Calculated properties

With DFT (r2SCAN), we obtain for Ga_Al in Sc₂Al (space group P6₃/mmc) (sublattice concentration 1/12) a cell parameter a of 4.885 Å, a c-axis lattice parameter of 6.164 Å, a doped-site bond distance d_avg, averaged over the 11 nearest neighbours of 3.084 Å and a change in cell volume per atom of -0.343 %.
Calculations on ordered Ba₀.₅Sr₀.₅Cd₂As₂ (space group P-3m1) with DFT (r2SCAN) yield a cell parameter a of 4.517 Å and a c-axis lattice parameter of 15.19 Å.
With DFT (PBE), we obtain for Ge substituting for Ga in alpha-Ga2O3 (space group R-3c) (25% Ge) a cell parameter a of 5.140 Å, a c-axis lattice parameter of 13.87 Å, a doped-site bond distance d_avg, averaged over the 6 nearest neighbours of 2.109 Å and a change in cell volume per atom of 4.684 %.
With DFT (PBEsol), we obtain for O_N (next to 4 Al) in ordered Ga₀.₅Al₀.₅N (space group P-4m2) (doped with 6.25% oxygen) a cell parameter a of 3.153 Å, a c-axis lattice parameter of 8.850 Å, a doped-site bond distance d_avg, averaged over the 4 nearest neighbours of 1.966 Å and a change in cell volume per atom of 0.728 %.
With DFT-LDA, we obtain for Sn_Al in AlSb (space group I-4m2) (12.5% Sn-doped, under -1.5% (001) epitaxial strain) a cell parameter a of 4.269 Å, a doped-site bond distance d_avg, averaged over the 4 nearest neighbours of 2.811 Å and a change in cell volume per atom of 2.085 %.
With DFT (PBEsol), we obtain for Si_As in B₃BiAsSb (space group P3m1) (sublattice concentration 1/4) a cell parameter a of 3.636 Å, a c-axis lattice parameter of 8.963 Å, a doped-site bond distance d_avg, averaged over the 4 nearest neighbours of 2.105 Å and a change in cell volume per atom of -0.710 %.
Calculations on Bi_Se (site 2 of 2) in Hf₃S₄Se₂ (space group Cm) (sublattice concentration 1/6) with PBE+D3(BJ) yield a cell parameter a of 13.58 Å, a b of 3.604 Å, a c-axis lattice parameter of 8.732 Å, a doped-site bond distance d_avg, averaged over the 3 nearest neighbours of 3.030 Å and a change in cell volume per atom of 1.490 %.
With DFT (PBE), we obtain for Te substituting for Cl (next to 4 Br, 2 Cl, 4 Cs and 4 Rb) in Cs2Rb2Cl3Br (space group Pmm2) (under +0.8% of biaxial strain in the (100) plane ({110} on the underlying tetragonal axes), 8.33% Te) a cell parameter a of 5.916 Å, a b of 5.921 Å, a c-axis lattice parameter of 8.395 Å, a doped-site bond distance d_avg, averaged over the 14 nearest neighbours of 3.976 Å and a change in cell volume per atom of 1.406 %.